ωB97X-D3(BJ) run on the gas-phase silylation MoBr4 + Si2Cl6 → Mo(SiCl3)Br3 + SiBrCl3 finished: length of the first reactant's molybdenum–bromine bond undergoing reaction = 2.36 Å, Mayer bond order (MBO) of the reactive Mo–Br bond in the first reactant = 1.17, Hirshfeld partial charge on the Mo atom of the first reactant = 0.49 e, interatomic distance of the second reactant's Si–Si bond involved in the reaction = 2.31 Å, order of the reacting silicon-silicon bond in the second reactant from Mayer analysis = 0.90, Hirshfeld stockholder charge on the Si atom where the second reactant reacts = 0.24 e
ωB97X-D3(BJ) run on gas-phase ligand-exchange reaction MoBr4 + SiCl4 → MoBr3Cl + SiBrCl3 finished: length of the first reactant's molybdenum–bromine bond undergoing reaction = 2.36 Å, Mayer bond order (MBO) of the reactive Mo–Br bond in the first reactant = 1.17, Hirshfeld partial charge on the Mo atom of the first reactant = 0.49 e, bond distance d(Si–Cl) (reactant 2, reacting bond) = 2.02 Å, Mayer bond order of the reacting Si-Cl bond in the second reactant = 1.25, Hirshfeld charge of the silicon atom in the second reactant = 0.34 e